We ran DFT (r2SCAN) on GdMnSi [P4/nmm] and found that its absorption of a small sphere in water (400 to 700 nm) is 14 μm²/μm³ and its absorption of a small sphere in water (700 to 1350 nm) is 4.7 μm²/μm³.